Within r²SCAN+SOC, a neutral sulfur vacancy (VS) in a sheet of Ga<sub>2</sub>TeS (48-atom cell, μ<sub>i</sub> = μ<sub>i</sub>(pure element)) (remark: doubtful: it includes the strain energy of another functional's geometry) is found to have a defect formation enthalpy ΔH<sub>f</sub> of 3.69 eV. A neutral selenium vacancy (VSe) (site 3 of 4) in trigonal TaHf<sub>3</sub>Se<sub>8</sub> (P-3m1) (36-atom cell, μ<sub>i</sub> = μ<sub>i</sub>(pure element)) was studied in SOGGA11 (remark: doubtful: it includes the strain energy of another functional's geometry), where its defect formation enthalpy ΔH<sub>f</sub> equals 3.14 eV. Within hybrid DFT (HSE06), a neutral cesium vacancy (VCs) in rhombohedral HgSnCs<sub>2</sub>Br<sub>6</sub> (R-3) (30-atom cell, μ<sub>i</sub> = μ<sub>i</sub>(pure element)) (remark: doubtful: it includes the strain energy of another functional's geometry) is found to have a defect formation enthalpy ΔH<sub>f</sub> of 3.91 eV. A neutral iridium antisite on the gallium site (IrGa) (site 1 of 3) in tetragonal Ga<sub>4</sub>Ir<sub>3</sub>RuY<sub>2</sub> (P-4m2) (30-atom cell, μ<sub>i</sub> = μ<sub>i</sub>(pure element)) was studied in PET-OMAD-S (machine-learned potential), where its defect formation enthalpy ΔH<sub>f</sub> equals 1.57 eV. A neutral Pd vacancy in SrScPd2Al (I-4m2) (25-atom cell, from the pure elements) was studied in DFT (PBEsol), where its defect formation enthalpy ΔH<sub>f</sub> equals 2.21 eV. Within hybrid DFT (HSE06), a neutral germanium vacancy (VGe) in hexagonal Al<sub>3</sub>LaGe<sub>2</sub> (P6<sub>3</sub>/mmc) (48-atom cell, μ<sub>i</sub> = μ<sub>i</sub>(pure element)) (remark: doubtful: it includes the strain energy of another functional's geometry) is found to have a defect formation enthalpy ΔH<sub>f</sub> of 1.01 eV. Within hybrid DFT (HSE06), a neutral nitrogen vacancy (VN) in rhombohedral Zr<sub>5</sub>C<sub>3</sub>N<sub>2</sub> (R-3m) (40-atom cell, μ<sub>i</sub> = μ<sub>i</sub>(pure element)) (remark: doubtful: it includes the strain energy of another functional's geometry) is found to have a defect formation enthalpy ΔH<sub>f</sub> of 3.14 eV. A neutral oxygen vacancy (VO) (site 4 of 8) in monoclinic Zn<sub>5</sub>Mg<sub>3</sub>O<sub>8</sub> (Pm) (32-atom cell, μ<sub>i</sub> = μ<sub>i</sub>(pure element)) was studied in DFT-LDA (remark: doubtful: it includes the strain energy of another functional's geometry), where its defect formation enthalpy ΔH<sub>f</sub> equals 4.39 eV. Within DFT-LDA, a neutral arsenic vacancy (VAs) in hexagonal CuCaAs (P-6m2) (24-atom cell, μ<sub>i</sub> = μ<sub>i</sub>(pure element)) (remark: doubtful: it includes the strain energy of another functional's geometry) is found to have a defect formation enthalpy ΔH<sub>f</sub> of 3.55 eV. Within r²SCAN+rVV10, a neutral Pd interstitial in Y2PdAu3Ga4 (P-4m2) (30-atom cell, from the pure elements) is found to have a defect formation enthalpy ΔH<sub>f</sub> of 0.68 eV. Within hybrid DFT (HSE06), a neutral aluminum vacancy (VAl) (10-fold site) in hexagonal Al<sub>4</sub>Ag<sub>6</sub>Y (P-6m2) (33-atom cell, μ<sub>i</sub> = μ<sub>i</sub>(pure element)) (remark: doubtful: it includes the strain energy of another functional's geometry) is found to have a defect formation enthalpy ΔH<sub>f</sub> of 1.19 eV. A neutral bismuth self-interstitial (Bi<sub>i</sub>) in tetragonal BiZr<sub>8</sub> (I4/mmm) (supercell of 27 atoms, under zirconium-rich conditions) was studied in DFT-LDA (remark: doubtful: it includes the strain energy of another functional's geometry), where its defect formation enthalpy ΔH<sub>f</sub> equals 3.15 eV.